At the rev-vdW-DF2 level, the reaction RuO(EtCp)* → Ru(EtCp)* + O* on Ru(10-15) shows a dTS(Ru-O), breaking bond of 2.30 Å, a magnitude of the imaginary frequency at the transition state in the rigid-slab approximation of 116 cm^-1, a net QTAIM charge on the adsorbate in the transition state of -0.91 e and a zero-point energy contribution to the forward activation barrier of 0.07 eV.
According to rev-vdW-DF2, the surface reaction RuO(OH)_ads + H_ads → RuO_ads + H₂O_ads on Ru/Si-terminated CsCl-structure RuSi(110) (remark: the saddle is only one stage's, and another may be higher; the barrier may be too low, as DFT didn't follow the whole path; DFT didn't follow the whole path) has a dTS(Ru-O), breaking bond of 2.83 Å, a TS O···H distance (bond formation) of 0.98 Å, a magnitude of the imaginary frequency at the transition state in the rigid-slab approximation of 89 cm^-1, a net QTAIM charge on the adsorbate in the transition state of -1.37 e and a zero-point energy contribution to the forward activation barrier of 0.08 eV.